Simulation summary

Calculations on a C atom (bonded to 3 H and Al, and to Ti of the surface) of intact adsorbed AlMe3 on bare, unpassivated (101) surface of the anatase polymorph of TiO₂ (0.86 nm⁻² coverage) with HSE06 ΔSCF on r2SCAN+rVV10 geometries (remark: its lab check passed, but had no case like this) yield a core-level C 1s binding energy (from the vacuum level of the adsorbate-free surface, calibrated to one measured line) of 288.70 eV.
With HSE06 ΔSCF on r2SCAN+rVV10 geometries, we obtain for a C atom (in C2F3O2; bonded to 2 O and C) of reacted CF3COOH (split into C2F3O2 (on Hf) and H (on O)) on pristine monoclinic HfO₂(1̄11) (0.76 nm⁻² coverage) (remark: its lab check passed, but had no case like this; other products may be lower; less sure, as electrons probably drifted into a level that the hole pulls down) a core-level C 1s binding energy (from the vacuum level of the adsorbate-free surface, calibrated to one measured line) of 294.66 eV.